DFT results

Calculations on La on Hf's site next to W on Hf's site in monoclinic HfO2 (P21/c) (charge 0, spin 1/2, about C1 symmetry, nucleus: Hf with 7 O at 2.04 to 2.39 Å, 3.47 Å from the atom with the most spin) with r²SCAN on HSE06 geometries yield a spin-up minus spin-down electron count in the atom's Voronoi cell of 0.007 electrons.
Calculations on the carbon–copper complex (C_{O}–Cu_{i}) in sapphire (Al2O3) (charge +1, spin 1, about C1 symmetry, nucleus: Cu with 1 C at 1.89 Å, 5 O at 1.98 to 2.11 Å and 2 Al at 2.21 to 2.27 Å, part of the defect, 1.89 Å from the atom with the most spin) with DD-PBE0 on HSE06 geometries yield a spin-up minus spin-down electron count in the atom's Voronoi cell of 0.568 electrons.
Calculations on Ca on Ga's site next to Si on Ga's site in wurtzite GaN (P63mc) (charge +1, spin 1/2, about C1 symmetry, nucleus: Si with 4 N at 1.73 to 1.80 Å, part of the defect, 5.36 Å from the atom with the most spin) with HSE06 hybrid DFT yield a spin-up minus spin-down electron count in the atom's Voronoi cell of 0.000 electrons.
With DD-PBE0 on HSE06 geometries, we obtain for the gallium–gallium complex (GaSi–GaSi) in zinc-blende SiGe (F-43m, No. 216) (an ordered alloy, charge -1, spin 1/2, about C2v symmetry, nucleus: Si with 4 Ge at 2.39 to 2.41 Å, 6.1 Å from the atom with the most spin, mean of 4 alike) (remark: the cell is far too small for this state) a spin-up minus spin-down electron count in the atom's Voronoi cell of 0.009 electrons.
Calculations on a rhodium substitutional on hafnium (RhHf) in HfZrO4 (Pc, No. 7) (polar orthorhombic phase, Hf and Zr in alternate (001) planes, charge -2, spin 1/2, about C1 symmetry, nucleus: Zr with 7 O at 1.96 to 2.29 Å, 3.49 Å from the atom with the most spin) with HSE06 hybrid DFT yield a spin-up minus spin-down electron count in the atom's Voronoi cell of 0.003 electrons and an integrated d spin density inside the atomic PAW sphere of 0.003 electrons.
With r²SCAN on HSE06 geometries, we obtain for the boron–magnesium complex (BSi–MgSi) in 4H-SiC (4H polytype, charge -1, spin 1, on the quasi-cubic site of Si and the quasi-cubic site of Si, about C1 symmetry, nucleus: C with 3 Si at 1.85 to 1.86 Å and 1 Mg at 2.16 Å, 3.53 Å from the atom with the most spin) (remark: the ground state is unsure) a spin-up minus spin-down electron count in the atom's Voronoi cell of 0.466 electrons.
With PBEsol on HSE06 geometries, we obtain for a bismuth substitutional on yttrium (BiY) in cubic Y2O3 (charge -1, spin 1/2, on the Y site with 6 O at a mean 2.28 Å, about C3 symmetry, nucleus: Bi with 6 O at 2.37 to 2.61 Å, part of the defect and with the most spin) (remark: this charge is never the stable one) a spin-up minus spin-down electron count in the atom's Voronoi cell of 0.410 electrons.
Calculations on Al on Sn's site next to Ga on Sn's site in rutile SnO2 (P42/mnm) (charge -1, spin 1/2, about Cs symmetry, nucleus: Sn with 6 O at 2.04 to 2.19 Å, 2.19 Å from the atom with the most spin) with PBEsol on HSE06 geometries yield a spin-up minus spin-down electron count in the atom's Voronoi cell of -0.006 electrons.
With HSE06 hybrid DFT, we obtain for the sulfur–vacancy complex (SGe–VGe) in diamond-cubic Ge (Fd-3m, No. 227) (at the measured lattice, charge +1, spin 1/2, about Cs symmetry, nucleus: Ge with 4 Ge at 2.45 to 2.46 Å, 4.16 Å from the atom with the most spin) (remark: probably depends on the cell's size; sensitive to the k-mesh) a spin-up minus spin-down electron count in the atom's Voronoi cell of 0.034 electrons, a s contribution to the site's PAW-sphere spin magnetisation of 0.002 electrons, a site-projected net spin of p character (PAW sphere) of 0.020 electrons and an integrated d spin density inside the atomic PAW sphere of 0.001 electrons.
With r²SCAN on HSE06 geometries, we obtain for vanadium (V, which isn't a vacancy) on Mg's site in MgO (Fm-3m) (charge +2, spin 1/2, about D4h symmetry, nucleus: V with 6 O at 1.90 to 1.99 Å, part of the defect and with the most spin) a spin-up minus spin-down electron count in the atom's Voronoi cell of 0.963 electrons.
Calculations on interstitial Ca in diamond cubic Si (Fd-3m) (charge 0, spin 1, about C3v symmetry, nucleus: Si with 4 Si at 2.36 Å, 7.07 Å from the atom with the most spin, mean of 6 alike) with HSE06 hybrid DFT (remark: probably depends on the cell's size) yield a spin-up minus spin-down electron count in the atom's Voronoi cell of 0.005 electrons, a s contribution to the site's PAW-sphere spin magnetisation of 0.002 electrons and a site-projected net spin of p character (PAW sphere) of -0.001 electrons.
With HSE06 hybrid DFT, we obtain for N on O's site next to Si on La's site in hexagonal La2O3 (P-3m1) (charge -1, spin 1/2, on the O site with 4 La at a mean 2.39 Å, about C1 symmetry, nucleus: La with 7 O at 2.32 to 2.74 Å, 6.71 Å from the atom with the most spin) (remark: this charge is never the stable one; the cell is far too small for this state) a spin-up minus spin-down electron count in the atom's Voronoi cell of 0.005 electrons, an integrated d spin density inside the atomic PAW sphere of 0.003 electrons and a f component of the site's PAW-sphere spin magnetisation of 0.002 electrons.